Simulation summary

- TS1 for Ta–O cleavage by H3PO4 in the Ta2O5 cluster model TaO(OH)2-OTaO(OH)2 in aqueous solution, no further explicit waters, etchant at 1 mol/L, a path on which the metal first binds the new group; at this point: Ta-O forms: B3LYP-D4/C-PCM distance between the central Ta and the leaving O 1.923 Å, imaginary-mode frequency νi (magnitude) 30 1/cm, Ta-O distance (forming bond) 3.388 Å, ∠(incoming group···central atom–leaving group) 70 deg
- first intermediate in Ta–O bond rupture by aqueous HF2⁻ attack on a TaO(OH)2–OTaO(OH)2 cluster representing Ta2O5, 4 further explicit waters, etchant at 1 mol/L, a path on which the metal first binds the new group; at this point: with the bond whole and a new group other than water on the metal: B3LYP-D4/C-PCM distance between the central Ta and the leaving O 1.939 Å, internuclear separation R(Ta–F) of the new bond 1.990 Å, entering group–reaction centre–leaving group bond angle 170 deg